Simulation summary

With PBEsol, we obtain for CsTe2O6 (space group Fd-3m) a near-Fermi-level density of states (DOS, window half-width ≈ 0.4 eV) of 0.069 states/eV per atom.